Crystal	Symmetry	System	Method	Remark	Result	expt.
ordered Rb0.5K0.5Cl	P4/mmm, tetragonal	(1 1 0) surface, 9.4 Å film	HSEsol	-	ionization energy 7.1 eV	-
Sn3GeSi2N8	Pm, monoclinic	-	DFT (PBE)	-	mean distance from Sn to its 4 nearest neighbours 2.033 Å	-
stishovite (SiO2)	P42/mnm, tetragonal	(0 0 1) surface, 9.4 Å film	HSE06 hybrid DFT	-	electron affinity 3.4 eV	SiO2 (amorphous): electron affinity = 0.9 eV (298 K)
platinum telluride PtTe	R-3m, rhombohedral	neutral native platinum interstitial, 28-atom cell	DFT (PBE)	-	largest shift of a host atom 0.098 Å	-
AlGe10Si	P1, triclinic	middle pair	PET-MAD-S 1.6 (machine-learned potential)	-	interaction energy of the pair (negative for attraction) 0.347 eV	-
BiSbTe3	Cm, monoclinic	-	PBE+D3(BJ)	-	volume 33 Å³/atom	-
Ni-Sn-Bi compound Ni3Sn3Bi	Cm, monoclinic	-	DFT (PBEsol)	-	density of states within about 0.2 eV of the Fermi level 0.451 states/eV per atom	-
Al3As2Sb	I-4m2, tetragonal	-	DFT (PBE)	-	calculated band gap 1.1 eV	-
Rb2BiSbAl2O7	P3m1, trigonal	-	SevenNet-0 (machine-learned potential)	-	bulk modulus 39 GPa	-
Mg6SiSnGe	Imm2, orthorhombic	-	DFT (PBEsol)	-	density 2.977 g/cm³; mean distance to the nearest neighbour 2.768 Å; lattice constant a 4.582 Å; lattice constant b 6.486 Å; lattice constant c 13.71 Å; mean distance from Ge to its 8 nearest neighbours 2.778 Å	-
Nb2CN	P-3m1, trigonal	substitutional bismuth on the niobium site, under +2% of biaxial strain in the (0001) plane, 1 in 18	DFT (PBEsol)	-	substitution energy 6.4 eV	-
TiGePTe2	R3m	sheet, 3 layers	r²SCAN+D3(BJ)-ATM	doubtful	work function 5.2 eV	-
Li2AuAlAs2	R3m	-	MACE-MPA-0 (machine-learned potential)	-	elastic constant C44 18.75 GPa	-
gallium aluminum oxide GaAlO3	R3c, rhombohedral	(11-20) surface, 9.8 Å film	HSE06@PBE	-	electron affinity 4.4 eV	-
Li-Ir compound LiIr	P-6m2, hexagonal	substitutional platinum on the iridium site, 1 in 18	SevenNet-0 (machine-learned potential)	-	substitution energy -0.7 eV	-
hafnon (HfSiO4)	-	neutral vacant silicon site, 36-atom cell	DFT (PBE)	-	mean outward shift of the defect site's first shell of neighbours 0.079 Å; largest shift of a host atom 0.107 Å	-